- WMoSe4 [C2/m]: PBE+D3(BJ) mean layer spacing 6.376 Å
- Sb4S3Te3 [Cm]: PBE+D3(BJ) mean layer spacing 9.627 Å
- NbWS4 [Cm]: r2SCAN+D3(BJ) mean layer spacing 6.033 Å
- Ga4Te2SeS [Cm]: PBE+D3(BJ) mean layer spacing 8.120 Å
- Nb2W2MoS10 [Cm]: r2SCAN+D3(BJ) mean layer spacing 6.029 Å
- SnPtSe4 [C2/m]: rev-vdW-DF2 mean layer spacing 5.676 Å
- WMoS4 [Cm]: r2SCAN+D3(BJ) mean layer spacing 6.160 Å
- WMoO6 [Pm]: rev-vdW-DF2 mean layer spacing 7.086 Å
- Hf3TiS8 [P2/m]: PBE+D3(BJ) mean layer spacing 5.709 Å